DFT results

Q: What does DFT (r2SCAN) give for a-ZrO$_{2}$ with a crystalline Nb$_{3}$Pt metal gate, interfacial oxygen 7 nm⁻² (remark: a learned potential made the glass; this method failed its lab check)?
A: The effective work function (EWF) is 4.030 eV.

Task: estimate the DFT (r2SCAN) result for a-HfSiO$_{4}$ with a crystalline W metal gate, interfacial oxygen 7 nm⁻² (remark: a learned potential made the glass; this method failed its lab check).
Answer: effective work function (EWF) 4.582 eV

Q: What does DFT (r2SCAN) give for a-SiO$_{2}$ with a RuW metal gate (remark: a learned potential made the glass)?
A: The effective work function (EWF) is 4.113 eV, the work function of the separated electrode is 4.333 eV and the work per unit area to separate the interface without relaxation is 1.164 J/m².

Q: What does DFT (r2SCAN) give for a-SiO$_{2}$ with a Zn$_{3}$V metal gate (remark: a learned potential made the glass)?
A: The effective work function (EWF) is 4.027 eV, the work function of the separated electrode is 4.322 eV and the work per unit area to separate the interface without relaxation is 0.175 J/m².

Q: What does DFT (r2SCAN) give for a-Al$_{2}$O$_{3}$ with a largely disordered Al$_{3}$Os metal gate (remark: a learned potential made the glass; this method failed its lab check)?
A: The effective work function (EWF) is 3.883 eV.

Q: What does DFT (r2SCAN) give for Mo3Nb on amorphous SiO2 (remark: a learned potential made the glass)?
A: The effective work function (EWF) is 4.077 eV and the work function of the separated electrode is 3.975 eV.

Q: What does DFT (r2SCAN) give for a-HfO$_{2}$ with a CoRu metal gate (remark: a learned potential made the glass; this method failed a lab check: effective work function on HfO₂)?
A: The effective work function (EWF) is 4.400 eV.

Task: estimate the DFT (r2SCAN) result for a-Al$_{2}$O$_{3}$ with a largely disordered Tl$_{3}$Mg metal gate, interfacial oxygen 2 nm⁻² (remark: a learned potential made the glass; this method failed its lab check).
Answer: effective work function (EWF) 4.247 eV

Q: What does DFT (r2SCAN) give for a-SiO$_{2}$ with a Tl$_{3}$Ni metal gate (remark: a learned potential made the glass)?
A: The effective work function (EWF) is 3.691 eV, the work function of the separated electrode is 3.569 eV and the work per unit area to separate the interface without relaxation is 0.088 J/m².

Task: estimate the DFT (r2SCAN) result for Pb3Ti on amorphous SiO2 (remark: a learned potential made the glass).
Answer: effective work function (EWF) 3.973 eV, work function of the separated electrode 3.946 eV and work per unit area to separate the interface without relaxation 0.075 J/m²

Q: What does DFT (r2SCAN) give for Ta3Fe on amorphous Al2O3 (remark: a learned potential made the glass; this method failed a lab check: effective work function on HfO₂)?
A: The effective work function (EWF) is 4.013 eV.

Q: What does DFT (r2SCAN) give for a-HfO$_{2}$ with a crystalline W$_{3}$YN$_{4}$ metal gate, interfacial oxygen 4.5 nm⁻² (remark: a learned potential made the glass; this method failed its lab check)?
A: The effective work function (EWF) is 4.320 eV.